Calculated properties

## threefold-coordinated Si atom with one dangling bond and three C neighbours, near the interface between SiO₂ and the polar (0001) and (000-1) faces of 4H-SiC (model no. 3), interface 1 (SiO₂ on the silicon face, (0001), of 4H-SiC), 0.7 Å into the 4H-SiC
HISS results
remark: one site in one model; shallow levels aren't counted
favored charge state with the Fermi energy at the 4H-SiC VBM: 1 e
stable charge state for E_F at the 4H-SiC conduction band minimum: -1 e

## near-interface V_O at the 4H-SiC(0001)/Al₂O₃ interface, Al₂O₃/4H-SiC interface #2 (C-face, (0001̄)), 1.8 Å on the amorphous Al₂O₃ side, bonded to 3 Al
DFT (r2SCAN) results
remark: one site in one model; shallow levels aren't counted; includes a wider rearrangement of the stack; a lower structure may be missing
favored charge state with the Fermi energy at the 4H-SiC VBM: 2 e
stable charge state for E_F at the 4H-SiC conduction band minimum: -2 e